Simulation summary

Task: estimate the DFT (r2SCAN) result for LiSnS₂ (R-3m, No. 166).
Answer: work of adhesion to MgO(001) (r2SCAN) 0.16 J/m^2 and MgO(001) interface energy σ_int from r2SCAN DFT 1.02 J/m^2

Task: estimate the DFT (r2SCAN) result for Ti5CuBi3 (P63/mcm).
Answer: work of adhesion to MgO(001) (r2SCAN) 0.12 J/m^2, MgO(001) interface energy σ_int from r2SCAN DFT 1.94 J/m^2 and W_adh/(2γ_film) on MgO(001) calculated with r²SCAN 0.06

Q: What does DFT (r2SCAN) give for LiCu₃ (I4/mmm, No. 139)?
A: The work of adhesion to MgO(001) (r2SCAN) is 0.51 J/m^2 and the W_adh/(2γ_film) on MgO(001) calculated with r²SCAN is 0.19.

Task: estimate the DFT (r2SCAN) result for Sr₂PdSn₆ (Cmce, No. 64) (partner: MgO(001)).
Answer: work of adhesion to MgO(001) (r2SCAN) 0.30 J/m^2 and W_adh/(2γ_film) on MgO(001) calculated with r²SCAN 0.20

Task: estimate the DFT (r2SCAN) result for LaAlGe (I41md) (partner: MgO(001), face: (0 0 1)).
Answer: work of adhesion to MgO(001) (r2SCAN) 0.88 J/m^2